DFT results

formula & symmetry & system & theory & result \\
\hline
BaBi$_{2}$O$_{4}$ & C2/m & - & r2SCAN+rVV10 & magnetic moment 0.00 Bohr magnetons per atom \\
AgIn$_{3}$P$_{2}$Te$_{2}$ & P-4m2 & - & DFT (r2SCAN) & lattice thermal conductivity along the a axis at 300 K from the Boltzmann transport equation with r2SCAN 3.08 W/(m·K); lattice thermal conductivity along the b axis at 300 K (BTE, r2SCAN) 3.08 W/(m·K); lattice contribution to the c-axis thermal conductivity at 300 K from Boltzmann transport theory at the r2SCAN level 1.35 W/(m·K); Λ$_{50}$ at 300 K (phonon BTE, r2SCAN) 20.8 nm; mean κ$_{lat}$ at 300 K with no phonon–isotope scattering (r2SCAN phonon BTE) 2.51 W/(m·K); relative weight of four-phonon processes in the scattering of heat-conducting phonons at 300 K (r2SCAN Boltzmann transport) 28.5 % \\
Ti$_{4}$CO & I4$_{1}$md & - & DFT (r2SCAN) & mass density 4.82 g/cm3; decomposition energy ΔE$_{d}$ (compound minus competing phases) 5 meV atom⁻¹; E$_{coh}$ per atom 6.25 eV atom⁻¹; electronic DOS g(E$_{F}$) 0.35 per eV per atom \\
Cu$_{6}$FeSnS$_{8}$ & F-43m & - & DFT (r2SCAN) & theoretical band-gap energy 0.00 eV \\
NaYIrO$_{4}$ & P2$_{1}$/c & - & DFT (r2SCAN) & volume 12.7 Å^3/atom \\
cubic double perovskite barium zinc tungstate & - & - & r2SCAN's bands fitted to HSE06's (with spin-orbit coupling) & SOC-included HSE06 gap of the input bands 4.46 eV \\
SrSb$_{3}$ & C2/m & - & DFT (r2SCAN) & bulk elastic modulus 31 GPa \\
Mg4Mo2O9 & C2/c & - & HSEsol & theoretical band-gap energy 1.74 eV \\
Zr$_{2}$CuSb$_{3}$ & P2$_{1}$/m & (001)-oriented surface & r2SCAN+rVV10 & electron work function 4.62 eV \\
In$_{2}$AlAs$_{3}$ & I-4m2 & - & r2SCAN+rVV10 with independent particles and HSE06's gap & polarization anisotropy of the absorption onset 0.21 eV; IPA optical dielectric constant 10.04; α(589 nm) 5.68 per μm \\
V$_{3}$S & I-42m & - & DFT (r2SCAN) & relative width of the superconducting gap distribution on the Fermi surface in r2SCAN, with any spin-orbit coupling correction 20 %; r2SCAN London penetration depth λ$_{L}$ in the clean limit, including any SOC correction 129 nm; ξ$_{clean}$ (r²SCAN, incl. spin-orbit coupling correction, if any) 28 nm; r2SCAN λ⟨ω²⟩ with spin-orbit correction where applied 475 meV²; ω$_{log}$ (r2SCAN, with any SOC correction) 23.8 meV \\
Li$_{5}$MgIn$_{2}$ & R-3m & (0001)-oriented surface & DFT (r2SCAN) & electron work function 3.00 eV \\